DFT results

isolated neutral Ni–Re diatomic system, lowest state found, E(AB) − E(A) − E(B) / scalar-relativistic LDA (remark: not checked against measurements) / interatomic potential energy U(r) at r = 0.35 Å: 7453.6 eV / interatomic potential energy U(r) at r = 0.4 Å: 5019.8 eV / interatomic potential energy U(r) at r = 0.45 Å: 3500.1 eV / interatomic potential energy U(r) at r = 0.5 Å: 2507.1 eV / interatomic potential energy U(r) at r = 0.6 Å: 1336.4 eV / interatomic potential energy U(r) at r = 0.7 Å: 720.1 eV
isolated neutral Al–Os diatomic system, lowest state found, E(AB) − E(A) − E(B) / scalar-relativistic PBE0 (remark: not checked against measurements) / interatomic potential energy U(r) at r = 0.6 Å: 780.0 eV / interatomic potential energy U(r) at r = 0.7 Å: 459.7 eV / interatomic potential energy U(r) at r = 0.8 Å: 283.8 eV
an isolated pair of neutral I and Bi atoms, lowest electronic state found, relative to the separate atoms / scalar-relativistic MP2 (remark: not checked against measurements) / interatomic potential energy U(r) at r = 0.8 Å: 978.6 eV / interatomic potential energy U(r) at r = 0.9 Å: 619.0 eV / interatomic potential energy U(r) at r = 1 Å: 395.0 eV / interatomic potential energy U(r) at r = 1.1 Å: 255.6 eV
isolated neutral Sb–W diatomic system, lowest state found, E(AB) − E(A) − E(B) / scalar-relativistic CCSD(T) (remark: not checked against measurements; lacks spin-orbit coupling, which matters here) / interatomic potential energy U(r) at r = 1.8 Å: 7.712 eV / interatomic potential energy U(r) at r = 2 Å: 0.864 eV / interatomic potential energy U(r) at r = 2.2 Å: -1.837 eV / interatomic potential energy U(r) at r = 2.4 Å: -2.577 eV
an isolated pair of neutral Ru and W atoms, lowest electronic state found, relative to the separate atoms / scalar-relativistic ωB97M-V (remark: not checked against measurements; lacks spin-orbit coupling, which matters here) / interatomic potential energy U(r) at r = 1.8 Å: -2.044 eV / interatomic potential energy U(r) at r = 2 Å: -3.353 eV
isolated neutral Fe–Ba diatomic system, lowest state found, E(AB) − E(A) − E(B) / scalar-relativistic CCSD(T) (remark: not checked against measurements) / interatomic potential energy U(r) at r = 1.5 Å: 14.03 eV / interatomic potential energy U(r) at r = 1.6 Å: 8.823 eV / interatomic potential energy U(r) at r = 1.8 Å: 3.261 eV
isolated neutral Ne–Ta diatomic system, lowest state found, E(AB) − E(A) − E(B) / scalar-relativistic r²SCAN (remark: not checked against measurements; lacks spin-orbit coupling, which matters here) / interatomic potential energy U(r) at r = 0.8 Å: 193.2 eV / interatomic potential energy U(r) at r = 0.9 Å: 119.5 eV / interatomic potential energy U(r) at r = 1 Å: 76.18 eV / interatomic potential energy U(r) at r = 1.1 Å: 49.22 eV / interatomic potential energy U(r) at r = 1.2 Å: 31.95 eV / interatomic potential energy U(r) at r = 1.3 Å: 20.80 eV
isolated neutral Na–Hf diatomic system, lowest state found, E(AB) − E(A) − E(B) / scalar-relativistic PBE0 (remark: not checked against measurements) / interatomic potential energy U(r) at r = 0.25 Å: 7563.3 eV / interatomic potential energy U(r) at r = 0.3 Å: 4843.4 eV / interatomic potential energy U(r) at r = 0.35 Å: 3205.8 eV / interatomic potential energy U(r) at r = 0.4 Å: 2211.2 eV / interatomic potential energy U(r) at r = 0.45 Å: 1576.2 eV / interatomic potential energy U(r) at r = 0.5 Å: 1146.5 eV